Simulation summary

zincblende indium monoarsenide in F$\bar{4}$3m, No. 216, substitutional Fe impurity at the In site by HSE06 hybrid DFT → d$_{NN}$(Fe–As) at q = 0 2.46 Å, off-center displacement of Fe (charge state 0) 0.04 Å, d$_{NN}$(Fe–As) at q = -1 2.49 Å, off-center displacement of Fe (charge state -1) 0.06 Å
zincblende gallium monoarsenide, substitutional Fe impurity at the Ga site by r2SCAN meta-GGA → d$_{NN}$(Fe–As) at q = 0 2.42 Å, off-center displacement of Fe (charge state 0) 0.05 Å, d$_{NN}$(Fe–As) at q = -1 2.41 Å, off-center displacement of Fe (charge state -1) 0.06 Å
cubic aluminium arsenide, Fe interstitial by HSE06 hybrid DFT → d$_{NN}$(Fe–As) at q = +2 2.48 Å, d$_{NN}$(Fe–Al) at q = +1 2.55 Å, d$_{NN}$(Fe–Al) at q = 0 2.47 Å